a shorted capacitor of tetragonal (P4mm) KNbO3 (001) between Al(001) electrodes, 17 cation planes thick, ending in NbO2, fcc Al strained to fit the film, abrupt single-domain model, at the interface that the polarization points away from by r2SCAN+rVV10 (remark: not checked against measurements) → interfacial O–Al contact density (O in the film, Al in the electrode) 12.7 per nm², d_min(O_film–Al_electrode) 1.98 Å, average O–Al contact length (O in the film, Al in the electrode) 1.98 Å, interfacial Nb–Al contact density (Nb in the film, Al in the electrode) 25.4 per nm², d_min(Nb_film–Al_electrode) 3.00 Å, average Nb–Al contact length (Nb in the film, Al in the electrode) 3.00 Å